Task: estimate the r2SCAN ΔSCF on r2SCAN+rVV10 geometries result for a surface Ni atom (bonded to 5 Si, and to As of the adsorbate; 0.1 Å below the adsorbate-free surface's top heavy atom) beside reacted AsH3 (split into AsH (on Ni and Si) and 2 × H (on Si)) on bare Pnma-NiSi(010) (shortest cell edge along b) (surface concentration Γ = 0.89 nm⁻²) (remark: its lab check passed, but had no case like this; the thin slab distorts; the surface is metastable, as it has a lower form; its calibration, in a metal, may not carry over; other products may be lower).
Answer: core-level Ni 2p3/2 binding energy (from the Fermi level, calibrated to one measured line) 853.17 eV

Q: What does PBEsol ΔSCF on r2SCAN+rVV10 geometries give for a surface Ni atom (bonded to 6 Al and 4 Ni, and to Si of the adsorbate; 0.1 Å below the adsorbate-free surface's top heavy atom) beside reacted SiCl4 (split into Cl3Si (on Al and Ni) and Cl (on Al and Ni)) on bare NiAl(110) (coverage 1.08 per nm²) (remark: its lab check passed, but had no case like this; other products may be lower)?
A: The core-level Ni 2p3/2 binding energy (from the Fermi level, calibrated to one measured line) is 853.45 eV and the core-level Ni 2p3/2 binding-energy shift (relative to the substrate's own line) is 0.57 eV.